{"compound": "InGaZnO4 quenched into the amorphous state at 3 K ps⁻¹", "system": "O atom (bonded to 1 In and 2 Ga; to 2 Ga and 1 Zn without the defect; 1.94 Å from the defect) at an O vacancy (charge +2; the missing O was bonded to 2 Ga and 2 Zn; nearest metals Ga at 2.1 Å, Zn at 2.2 Å, Zn at 2.3 Å, Ga at 2.3 Å and In at 3.4 Å)", "method": "r2SCAN", "remark": "such values missed their lab check; a learned potential made the glass; the sign means little, as η is near 1", "nuclear quadrupole coupling constant C_Q of ¹⁷O [MHz]": 3.91, "EFG tensor asymmetry": 0.91}
{"compound": "Ga-Zn-O in the amorphous phase (Ga:Zn at. ratio 2:1)", "system": "O atom (bonded to 3 Ga; 3.30 Å from the defect) at an O vacancy holding one H (charge +1; as H on metal; the missing O was bonded to 3 Ga; nearest metals Ga at 1.8 Å, Ga at 2.0 Å, Ga at 2.3 Å, Zn at 3.2 Å and Ga at 3.3 Å)", "method": "r2SCAN", "remark": "such values missed their lab check; a learned potential made the glass", "nuclear quadrupole coupling constant C_Q of ¹⁷O [MHz]": 4.47, "EFG tensor asymmetry": 0.65}